DFT results

CrS (P6_3/mmc, hexagonal) by PBEsol+DMFT (remark: not the ground state) → maximum long-time d-shell magnetic moment in the paramagnetic phase 2.877 Bohr magnetons, largest instantaneous d-shell magnetic moment 3.238 Bohr magnetons
CuCoSnSe4 (Imma, orthorhombic), +1% biaxial strain in the (001) plane by PBEsol+DMFT → maximum long-time d-shell magnetic moment in the paramagnetic phase 0.153 Bohr magnetons, largest instantaneous d-shell magnetic moment 1.340 Bohr magnetons
H4CrNBr3 (P6_3, hexagonal) by PBEsol+DMFT → maximum long-time d-shell magnetic moment in the paramagnetic phase 3.939 Bohr magnetons, largest instantaneous d-shell magnetic moment 3.993 Bohr magnetons
Ti3VO8 (Immm, orthorhombic), -0.75% biaxial strain in the (100) plane by PBEsol+DMFT → maximum long-time d-shell magnetic moment in the paramagnetic phase 0.976 Bohr magnetons, largest instantaneous d-shell magnetic moment 1.544 Bohr magnetons
alpha-Fe2O3 (R-3c), +1.12% shear strain between [11-20] and [0001] by PBEsol+DMFT → maximum long-time d-shell magnetic moment in the paramagnetic phase 4.714 Bohr magnetons, largest instantaneous d-shell magnetic moment 4.740 Bohr magnetons
Co2AgS4 (Fd-3m, cubic), at 2.5 GPa by PBEsol+DMFT → maximum long-time d-shell magnetic moment in the paramagnetic phase 0.066 Bohr magnetons, largest instantaneous d-shell magnetic moment 1.314 Bohr magnetons, quasiparticle mass renormalization 1.118
LiFeN (Pmn2_1, orthorhombic) by PBEsol+DMFT → maximum long-time d-shell magnetic moment in the paramagnetic phase 0.696 Bohr magnetons, largest instantaneous d-shell magnetic moment 1.994 Bohr magnetons, quasiparticle mass renormalization 1.830
SrCuO2 (Cmcm), at 20 GPa by PBEsol+DMFT → maximum long-time d-shell magnetic moment in the paramagnetic phase 0.774 Bohr magnetons, largest instantaneous d-shell magnetic moment 0.914 Bohr magnetons
Pt2PdCo3 (P3m1) by PBEsol+DMFT → maximum long-time d-shell magnetic moment in the paramagnetic phase 1.656 Bohr magnetons, largest instantaneous d-shell magnetic moment 1.908 Bohr magnetons, quasiparticle mass renormalization 3.522
La2MnO4 (Fmmm, orthorhombic) by PBEsol+DMFT → maximum long-time d-shell magnetic moment in the paramagnetic phase 4.597 Bohr magnetons, largest instantaneous d-shell magnetic moment 4.643 Bohr magnetons
LaMnTiSn2 (I-4m2, tetragonal) by PBEsol+DMFT → maximum long-time d-shell magnetic moment in the paramagnetic phase 3.135 Bohr magnetons, largest instantaneous d-shell magnetic moment 3.392 Bohr magnetons
Y2Ru2O7 pyrochlore by PBEsol+DMFT → maximum long-time d-shell magnetic moment in the paramagnetic phase 1.681 Bohr magnetons, largest instantaneous d-shell magnetic moment 2.079 Bohr magnetons
ZrV2S4 (Cm, monoclinic) by PBEsol+DMFT → maximum long-time d-shell magnetic moment in the paramagnetic phase 2.797 Bohr magnetons, largest instantaneous d-shell magnetic moment 2.982 Bohr magnetons
Mo2GaC MAX phase by PBEsol+DMFT → maximum long-time d-shell magnetic moment in the paramagnetic phase 0.110 Bohr magnetons, largest instantaneous d-shell magnetic moment 1.748 Bohr magnetons, quasiparticle mass renormalization 1.094
ZrTaNb6 (Amm2, orthorhombic), +3.6% shear strain between [001] and [010] by PBEsol+DMFT → maximum long-time d-shell magnetic moment in the paramagnetic phase 0.179 Bohr magnetons, largest instantaneous d-shell magnetic moment 1.756 Bohr magnetons, quasiparticle mass renormalization 1.098
CrFe2Ru (I4/mmm, tetragonal) by PBEsol+DMFT → maximum long-time d-shell magnetic moment in the paramagnetic phase 0.654 Bohr magnetons, largest instantaneous d-shell magnetic moment 2.058 Bohr magnetons, quasiparticle mass renormalization 1.734
HfCrPt6 (P4/mmm, tetragonal) by PBEsol+DMFT → maximum long-time d-shell magnetic moment in the paramagnetic phase 3.756 Bohr magnetons, largest instantaneous d-shell magnetic moment 3.945 Bohr magnetons
MnGa4 (Im-3m, cubic), +2% biaxial strain in the (110) plane, other dimensions held by PBEsol+DMFT (remark: not the ground state) → maximum long-time d-shell magnetic moment in the paramagnetic phase 0.690 Bohr magnetons, largest instantaneous d-shell magnetic moment 2.013 Bohr magnetons, quasiparticle mass renormalization 1.705
Fe4Co3PdB4 (Amm2, orthorhombic) by PBEsol+DMFT → maximum long-time d-shell magnetic moment in the paramagnetic phase 1.337 Bohr magnetons, largest instantaneous d-shell magnetic moment 2.146 Bohr magnetons, quasiparticle mass renormalization 2.416
TiRh4Zn2Ge (P4/mmm, tetragonal), -2% biaxial strain in the (001) plane by PBEsol+DMFT → maximum long-time d-shell magnetic moment in the paramagnetic phase 0.029 Bohr magnetons, largest instantaneous d-shell magnetic moment 1.539 Bohr magnetons, quasiparticle mass renormalization 1.095
Cu2SnGeO6 (Pmm2, orthorhombic), -1% biaxial strain in the (001) plane by PBEsol+DMFT → maximum long-time d-shell magnetic moment in the paramagnetic phase 0.932 Bohr magnetons, largest instantaneous d-shell magnetic moment 0.976 Bohr magnetons
Cs2FeBrF6 (I4/mmm, tetragonal), -1.2% uniaxial strain along [110] by PBEsol+DMFT → maximum long-time d-shell magnetic moment in the paramagnetic phase 4.791 Bohr magnetons, largest instantaneous d-shell magnetic moment 4.811 Bohr magnetons
HfVTi3S10 (P3m1) by PBEsol+DMFT → maximum long-time d-shell magnetic moment in the paramagnetic phase 0.813 Bohr magnetons, largest instantaneous d-shell magnetic moment 1.909 Bohr magnetons, quasiparticle mass renormalization 1.652
Fe3PtNi4 (C2/m, monoclinic), -4.5% biaxial strain in the (010) plane by PBEsol+DMFT → maximum long-time d-shell magnetic moment in the paramagnetic phase 2.275 Bohr magnetons, largest instantaneous d-shell magnetic moment 2.600 Bohr magnetons